Computed values

Crystal; Space group; System; Method; Remark; Result
wet-etch step in which aqueous HF2⁻ breaks the Si-O bond of the SiO2 cluster model Si(OSiH3)(OH)2-OH; -; 3 additional explicit H₂O, etchant at 1 mol L⁻¹, associative reaction path; LC-ωPBE-D3(BJ)/SMD//B3LYP-D4; this method missed its lab check; "effective activation Gibbs energy at 25 °C (maximum rise above the lowest preceding minimum, reactants included) 52.7 kJ/mol; log10 k (Eyring, per bond, k in s⁻¹, 25 °C, 1 M etchant) 3.6"
4H-carborundum; -; K substituting for Si (K_{Si}), at the 2a Wyckoff position, CN = 4 (C), d_avg = 1.88 Å, Δμ_i = 0 for all exchanged species, referenced to the pure elements; r²SCAN with HSE06 band edges; "not converged with the cell's size; not checked against measurements"; "formation energy (E_F = E_g/2) 9.41 eV; energetically most favorable charge state, Fermi level halfway between VBM and CBM 0.00 e"
bare Ru(0001); -; band of the symmetric C-H stretch of CH2 bonded to C and S (one mode per cell) at the reacting site after the step EtSH → SEt* + H* (EtSH dissociates at a bond to H), 1.0 nm² cell; PBEsol; "such values missed their lab check in r2SCAN+rVV10; the product may have lower forms"; harmonic frequency ω 2970 cm^-1
α-cristobalite SiO2(101) with 4.9 single silanols per nm²; -; "reaction O-Si(SiCl3)Cl2* + H2O + H2O → O-Si(SiCl3)Cl(OH)* + HCl + H2O (co-reactant's ligand exchange; following O-H* + Si2Cl6 → O-Si(SiCl3)Cl2* + HCl; the grafted Si is bonded to one O of the surface; SiCl3 = trichlorosilyl), 1.63 nm² cell"; HSE06-D3(BJ)//r²SCAN+rVV10; r2SCAN+rVV10 missed its lab check on barriers; "activation energy with respect to the adsorbed reactant 0.70 eV; E_TS relative to separated reactants -0.45 eV; ΔE‡_rev (adsorbed products) 0.19 eV; overall energy barrier including desorption (largest rise from any state to a later one) 1.29 eV"
a-SiOCN containing 11 at.% H (Si40O40N18C10H14 cell); -; one NO molecule, in the limiting constriction of one cell, whose centre lies 1.88 Å from the nearest atom of the undistorted network, shortest contact 2.02 Å for N···H; r²SCAN+rVV10; "the glass is a bond-switching model; the search can miss sites where the gas takes an electron or reacts; the gas only turns or shifts at the saddle"; "jump length across the barrier 0.1 Å; Δr_max of the glass atoms (initial to final state of the jump) 1.2 Å; diffusion barrier of that individual hop from its less stable site, with coarser settings 0.02 eV; energy barrier for that single jump from its lower-energy side at coarser settings 0.14 eV"
dissociative electron capture by gaseous MoH2Cl3 to give MoHCl3 + H⁻; -; -; r²SCAN-D4//ωB97X-D3(BJ); not checked against measurements; reaction threshold energy from thermochemistry at 0 K 1.21 eV
reaction Mo((CH3)3CN)2(N(CH3)2)2* → Mo((CH3)3CN)(N(CH3)2)2* + (CH3)3CN* on Mo(110) precovered with 4.6 O per nm²; -; slab cell with a surface area of 1.75 nm²; harmonic transition-state theory on r²SCAN+rVV10//rev-vdW-DF2; "the same calculation in rev-vdW-DF2 missed its lab check on clean surfaces' barriers; may be too fast, as any rise to the separated fragments isn't counted"; "200 °C forward rate constant, log10(k/s⁻¹) 7.9; 300 °C forward rate constant, log10(k/s⁻¹) 8.8; 400 °C forward rate constant, log10(k/s⁻¹) 9.5; log10 of the reactive sticking coefficient at 300 °C, neglecting site blocking by the layer 0.0"
the aqueous cleavage of the Si-O bond of Si(CH2Cl)(OH)2-OSiH3 (a cluster model of a low-k film or a silane's monolayer) by acid hydrolysis with H3O⁺; -; 3 further explicit waters, etchant at 1 mol/L, associative path; LC-ωPBE-D3(BJ)/SMD//B3LYP-D4; "this method missed its lab check; in ωB97M-V/SMD it lies below a neighboring minimum, so is no barrier from that side; probably too high, as the hydronium must stay beside the bond"; Gibbs free energy difference ΔG at 25 °C of transition state 1 (Si-O formation accompanied by H transfer) with respect to the sum of the isolated reactants 85.7 kJ/mol
fragmentation of surface-bound [Al(CH3CH(CH2)CH3)2(acac)] into Al(CH3CH(CH2)CH3)2 and acac adsorbates on the aluminum/nickel-terminated (110) facet of NiAl; -; acac: acetylacetonate; r²SCAN+rVV10//rev-vdW-DF2; this method puts whole depositions too far uphill; energy of reaction with all species adsorbed separately 0.52 eV
I elimination from cyclo[CH(SiI3)CHCHCHCH]* to give cyclo[CH(SiI2)CHCHCHCH]* + I* on the Si-terminated (011) face of IrSi (b < a < c); -; -; harmonic transition-state theory on r²SCAN+rVV10//rev-vdW-DF2; the same calculation in rev-vdW-DF2 missed its lab check on barriers; "200 °C forward rate constant, log10(k/s⁻¹) 3.6; 300 °C forward rate constant, log10(k/s⁻¹) 5.3; 400 °C forward rate constant, log10(k/s⁻¹) 6.5; lg(k_rev/s⁻¹) at 300 °C, site-normalised, unit coverages -15.1; reactive sticking coefficient at 300 °C (log10) 0.0"
Sr/Ti co-substituted wurtzite AlN with cation-site fractions of 25% Sr and 25% Ti; -; fully relaxed, single Al24Sr12Ti12N48 SQS, single domain; PBEsol; not checked against measurements; "elastic stiffness C11 213 GPa; elastic stiffness C12 118 GPa; elastic stiffness C13 95 GPa; elastic stiffness C33 179 GPa; elastic stiffness C44 65 GPa"
germanium-doped ZrO2, antipolar orthorhombic phase (Pbca), dopant concentration 6.25% of cation sites; -; epitaxially strained to the (111) plane of the polar phase at +3% biaxial strain, in its own lowest-energy orientation, single Zr30Ge2O64 SQS; r²SCAN+rVV10; -; "Ge effective coordination number 4.8; average bond distance of Ge to its bonded neighbors 1.881 Å; Zr effective coordination number 6.6; average bond distance of Zr to its bonded neighbors 2.161 Å; O effective coordination number 3.2; average bond distance of O to its bonded neighbors 2.135 Å"
CH3N(CH2)CH2CN(CH3)CH3* → CH3N(CH)CH2CN(CH3)CH3* + H* on Co(0001); -; -; harmonic transition-state theory on rev-vdW-DF2; this method missed its lab check on barriers; "200 °C forward rate constant, log10(k/s⁻¹) 10.3; 300 °C forward rate constant, log10(k/s⁻¹) 10.8; 400 °C forward rate constant, log10(k/s⁻¹) 11.1; lg(k_rev/s⁻¹) at 300 °C, site-normalised, unit coverages 8.3"
SiO2 on 4H-SiC(0001) and (000-1) (model 4); -; "C atom (bonded to 1 H at 1.11 Å and 3 Si at 1.82 to 1.86 Å; bonded to the added H; 1.4 Å into the 4H-SiC from the interface at the Si face (0001) of 4H-SiC) at a regular C-C bond with added H (charge 0; spin moment 1 μB; 1.0 Å into the 4H-SiC from the interface at the Si face (0001) of 4H-SiC) in a stack"; r²SCAN ΔSCF on HSE06 geometries; "atoms' shifts narrowly missed their lab check; one small model of the interface; the mean of any spin-split line; the passivant doesn't stay bonded at the defect; the named bond stays whole, and another breaks"; C 1s core-level shift relative to the same atom in the defect-free structure -0.96 eV
OH-terminated amorphous Ta2O5 (4.7 OH nm⁻²); -; "reaction MoCl5 → MoCl4* + Cl* at a full inhibitor layer of acetylacetone (enol) (bound by Hacac + OH* → C5H7O2* + H2O; 3.1 per nm²), 1.27 nm² periodic slab, gas held at 10 Pa"; transition-state theory on optB88-vdW//r²SCAN+rVV10; "not checked against measurements; from a constrained structure, not a true saddle; one patch of a glass that a learned potential made; other bonds change too; the slab has a lower form; with estimated vibrations"; "Arrhenius activation energy for reaction from the adsorbed state (400 °C) 0.63 eV; log10 of the forward rate constant from the adsorbed state (s⁻¹) at 400 °C 8.5; log10(forward TOF / s⁻¹) at 400 °C, without the back reaction 3.2"
non-crystalline Ga2O3; -; "O atom (bonded to 4 Ga; 3.42 Å from the defect) at interstitial H (charge -1; as a hydroxyl; nearest metals Ga at 2.4 Å, Ga at 2.7 Å, Ga at 2.8 Å, Ga at 2.9 Å and Ga at 3.1 Å)"; r2SCAN; "not checked against measurements; a learned potential made the glass; metals trap two of the electrons, and in HSE06 such forms are almost never as stable as charge +1; without the cell's charged background, about 0.2 eV higher per unit of positive charge; with the core hole its sign may differ"; "initial-state O 1s core-level shift (CLS) from the mean O binding energy in the defect-free film 0.36 eV; initial-state chemical shift of the O 1s XPS binding energy from the same atom's defect-free value 0.17 eV"
gas-phase dissociative ionization e⁻ + Pd(allyl)(OH) → Pd(OH)⁺ + allyl + 2 e⁻; -; -; B2GP-PLYP-D3(BJ)//ωB97X-D3(BJ); not checked against measurements; reaction threshold energy from thermochemistry at 0 K 12.26 eV
a-InGaZnO (In:Ga:Zn = 1:1:4); -; "O atom (bonded to 4 Zn; 3.23 Å from the defect) at interstitial H (charge -1; as H on metal; nearest metals Zn at 1.7 Å, In at 2.0 Å, Zn at 2.4 Å, Zn at 3.1 Å and Ga at 3.3 Å)"; HSE06 on r²SCAN geometries; "such values missed their lab check; a learned potential made the glass; usually not the lowest form at this charge"; C_Q(¹⁷O) 2.07 MHz
β-trisilicon tetranitride; -; Rh substituting for Si (Rh_{Si}), spin-polarized, total moment 1 μB at charge state -2 and 0 μB at charge state -3, not the lowest-energy structure but a metastable one at charge state -2; r2SCAN; "one charge is never the lowest (negative U); the spin is unsure; this method missed its lab check"; "charge-state transition level (-2/-3) referenced to the VBM 3.82 eV; charge-state transition level (-2/-3) under the CBM 1.16 eV"
the gas-phase reaction La(iBu)3 → LaH(iBu)2 + Me2C=CH2; -; -; ωB97M-V//PBE0-D3(BJ); "not checked against measurements; the saddle lies below the separated products"; "one-step enthalpy of the transition state relative to the reactants at 298 K 68.1 kJ/mol; G_TS − G_reactants at 298 K and 1 bar, single step 66 kJ/mol; G_TS − G_reactants at 500 K and 1 bar, single step 65 kJ/mol; G_TS − G_reactants at 700 K and 1 bar, single step 63 kJ/mol"
gallium zinc oxide (amorphous, 1 Ga per 5 Zn); -; "Zn atom (neighbours O at 1.82, 1.89 and 1.89 Å; nearest metal Zn at 2.71 Å; 2.44 Å from the defect) at an O vacancy (charge +2; the missing O was bonded to 4 Zn; nearest metals Zn at 2.1 Å, Zn at 2.3 Å, Zn at 2.3 Å, Zn at 2.4 Å and Zn at 2.9 Å)"; r2SCAN; "not checked against measurements; a learned potential made the glass; without the cell's charged background, about 0.2 eV higher per unit of positive charge; with the core hole its sign may differ"; "initial-state Zn 1s core-level shift (CLS) from the mean Zn binding energy in the defect-free film 0.89 eV; initial-state chemical shift of the Zn 1s XPS binding energy from the same atom's defect-free value 1.14 eV"
aqueous conversion of [In(C2H4NO2)2(H2O)2]⁺ (octahedral, singlet, ligand bound by 2 amine N and 2 carboxyl O) to [In(C2H4NO2)2(H2O)3]⁺ (capped octahedral, singlet, ligand bound by 2 amine N and 2 carboxyl O); -; "balanced by liquid water; ligand, in any protonation state: glycinate"; ωB97M-V/SMD//B3LYP-D4 with no outer waters; not checked against measurements; standard Gibbs energy change at 25 °C 17.8 kJ/mol
8-formula-unit perovskite SrHfO3 cell containing 1 Ca in place of Hf and 1 vacant O site; -; stress-free P1 cell, most stable ordering found, pseudocubic frame with a ≤ b ≤ c; PBEsol; the same calculation in PBEsol on the r2SCAN+rVV10 structure missed its lab check; "a-axis high-frequency permittivity ε_∞ 4.33; ε_∞ along b 4.26; optical-frequency dielectric constant for E ∥ c 4.30"
zincblende AlN with 16.7% B cation substitution; -; cell and ions relaxed to zero stress, single Al40B8N48 SQS cell; HSE06 on r²SCAN+rVV10 geometries; not checked against measurements; "ΔE_VBM with respect to the wurtzite phase (aligned at anion sites) -0.15 eV; lowest unoccupied level relative to that of the wurtzite phase, aligned at the anions -1.68 eV"
a vacancy of In beside a vacancy of Se in free-standing monolayer InSe; -; -; rev-vdW-DF2; not checked against measurements; binding energy for neutral defects (positive means attraction) 0.99 eV
CH2CH_ads → C2H2_ads + H_ads on aluminum-terminated RuAl(100); -; -; harmonic transition-state theory on RPBE//rev-vdW-DF2; -; "200 °C forward rate constant, log10(k/s⁻¹) -0.2; 300 °C forward rate constant, log10(k/s⁻¹) 1.9; 400 °C forward rate constant, log10(k/s⁻¹) 3.3; lg(k_rev/s⁻¹) at 300 °C, site-normalised, unit coverages 5.4"
V3B4; Immm, #71; single-crystalline, (100) top surface, in-plane current with I ⟂ [010], specularity parameter p = 0 at all surfaces; r²SCAN + a Boltzmann size-effect model; "not checked against measurements; its bulk resistivity comes from a calculation that missed its lab check"; "line resistivity at 295 K (5 nm CD, aspect ratio 1) 29.3 uOhm cm; line resistivity at 295 K (10 nm CD, aspect ratio 1) 19.8 uOhm cm; line resistivity at 295 K (20 nm CD, aspect ratio 1) 15.0 uOhm cm"
wurtzite AlN with Mg on 33.3% of the cation sites and V on 16.7% of the cation sites; -; stress-free, one quasi-random Al24Mg16V8N48 cell; r2SCAN; "the same calculation in r2SCAN+rVV10 missed its lab check; functionals disagree widely"; square of the thickness-mode electromechanical coupling factor k_t 13.9 %
N-doped Σ7 (321)[-111] symmetric tilt grain boundary in fcc Ir; -; 1 solute atom per 0.83 nm²; r2SCAN; not checked against measurements; energy change on moving the solute from an interstitial site in bulk Ir to its most stable site on either fracture surface -3.23 eV
otherwise clean Si0.5Ge0.5(001)-2×1 with its in-plane lattice constant fixed to that of Si (strain −2.0%); -; "reaction PH2* → PH* + H* (decomposition of an adsorbed fragment; the group's H moves to a surface Si atom that is two bonds from its site, and its P atom bonds to a surface Ge atom that is two bonds from its site) at the two atoms of one dimer (Si-PH2 and Si-H), in-plane supercell area 2.36 nm²"; HSE06-D3(BJ)//r²SCAN+rVV10; "not checked against measurements; one random arrangement of the alloy; the reference surface relaxed to a lower form"; best-site reaction energy to the product, among the sites sampled -0.23 eV
substoichiometric antipolar Pbca Hf0.75Zr0.25O2 missing 1.56% of its oxygen atoms, with the vacancies uncompensated; -; cell and ions relaxed to zero stress, single Hf24Zr8O63 SQS cell; HSE06 on r²SCAN+rVV10 geometries; not checked against measurements; calculated bandgap energy (counting any defect levels) 2.5 eV
reaction Mo(CH3NCH2)(N(CH3)2)3* → Mo(N(CH3)2)3* + CH3NCH2* on Si-terminated tetragonal MoSi2(112); -; -; harmonic transition-state theory on r²SCAN+rVV10//rev-vdW-DF2; "the same calculation in rev-vdW-DF2 missed its lab check on barriers; the saddle has no imaginary mode on a rigid slab; the surface itself rearranges"; "200 °C forward rate constant, log10(k/s⁻¹) 6.6; 300 °C forward rate constant, log10(k/s⁻¹) 7.6; 400 °C forward rate constant, log10(k/s⁻¹) 8.3; lg(k_rev/s⁻¹) at 300 °C, site-normalised, unit coverages -10.1"